1. surface reaction CHCO_ads → CHC_ads + O_ads on Rh(111) with 6.0 × 10¹⁴ cm⁻² of preadsorbed CH₃C, 1.01 nm² cell: harmonic transition-state theory on r2SCAN+rVV10//rev-vdW-DF2 (remark: the same calculation in rev-vdW-DF2 missed its lab check on clean surfaces' barriers; the slab's lower magnetic state isn't used) 200 °C forward rate constant, log10(k/s⁻¹) -11.9, 300 °C forward rate constant, log10(k/s⁻¹) -7.6, 400 °C forward rate constant, log10(k/s⁻¹) -4.6, lg(k_rev/s⁻¹) at 300 °C, site-normalised, unit coverages -0.8
2. SiH₃N(CH₃)₂* decomposition to N(CH₃)₂* + SiH₃* on an Si-terminated PtSi(011) slab with axes labelled so that b < a < c: harmonic transition-state theory on rev-vdW-DF2 (remark: this method missed its lab check on barriers) 200 °C forward rate constant, log10(k/s⁻¹) 8.1, 300 °C forward rate constant, log10(k/s⁻¹) 8.9, 400 °C forward rate constant, log10(k/s⁻¹) 9.5, lg(k_rev/s⁻¹) at 300 °C, site-normalised, unit coverages 0.7, log10 of the reaction probability per gas-surface collision at 300 °C 0.0
3. reaction CH₃OH* + Cl* → CH₃O* + HCl* on the Co(0001) surface: harmonic transition-state theory on RPBE//rev-vdW-DF2 200 °C forward rate constant per site at unit coverages, log10(k/s⁻¹) 0.7, 300 °C forward rate constant per site at unit coverages, log10(k/s⁻¹) 2.9, 400 °C forward rate constant per site at unit coverages, log10(k/s⁻¹) 4.5, lg(k_rev/s⁻¹) at 300 °C, site-normalised, unit coverages 10.2
4. surface step NbF₅* + H* ⟶ NbF₄* + HF* on NbSi₂(101̄2) terminated by Si: harmonic transition-state theory on rev-vdW-DF2 (remark: this method missed its lab check on barriers; the saddle is only one stage's, and another may be higher; the barrier may be too low, as DFT didn't follow the whole path; DFT didn't follow the whole path) 200 °C forward rate constant per site at unit coverages, log10(k/s⁻¹) -5.8, 300 °C forward rate constant per site at unit coverages, log10(k/s⁻¹) -2.3, 400 °C forward rate constant per site at unit coverages, log10(k/s⁻¹) 0.2, lg(k_rev/s⁻¹) at 300 °C, site-normalised, unit coverages 2.7
5. reaction dmbd* + O* → CH3C(CH)C(CH2)CH3* + OH* on Ru(10-15), dmbd: 2,3-dimethylbutadiene: harmonic transition-state theory on optB88-vdW//rev-vdW-DF2 (remark: the same calculation in rev-vdW-DF2 missed its lab check on barriers) 200 °C forward rate constant per site at unit coverages, log10(k/s⁻¹) -6.1, 300 °C forward rate constant per site at unit coverages, log10(k/s⁻¹) -2.9, 400 °C forward rate constant per site at unit coverages, log10(k/s⁻¹) -0.6, lg(k_rev/s⁻¹) at 300 °C, site-normalised, unit coverages 2.3
6. HCO* → CO* + H* on Ni/Si-terminated NiSi(111): harmonic transition-state theory on optB88-vdW//rev-vdW-DF2 (remark: the same calculation in rev-vdW-DF2 missed its lab check on barriers; a much lower path may exist) 200 °C forward rate constant, log10(k/s⁻¹) -0.2, 300 °C forward rate constant, log10(k/s⁻¹) 2.4, 400 °C forward rate constant, log10(k/s⁻¹) 4.2, lg(k_rev/s⁻¹) at 300 °C, site-normalised, unit coverages 4.6
7. elementary step CH₂CH* → C₂H₂* + H* on the Si-terminated (011) surface of MnP-type RhSi (axes b < a < c): harmonic transition-state theory on RPBE//rev-vdW-DF2 200 °C forward rate constant, log10(k/s⁻¹) -2.4, 300 °C forward rate constant, log10(k/s⁻¹) 0.1, 400 °C forward rate constant, log10(k/s⁻¹) 1.8, lg(k_rev/s⁻¹) at 300 °C, site-normalised, unit coverages 3.1
8. SiF₂_ad → SiF_ad + F_ad on TiSi₂(021) (C49 phase, Si termination, axes b > c > a): harmonic transition-state theory on RPBE//rev-vdW-DF2 200 °C forward rate constant, log10(k/s⁻¹) 4.0, 300 °C forward rate constant, log10(k/s⁻¹) 5.5, 400 °C forward rate constant, log10(k/s⁻¹) 6.6, lg(k_rev/s⁻¹) at 300 °C, site-normalised, unit coverages 5.6, log10 of the reaction probability per gas-surface collision at 300 °C 0.0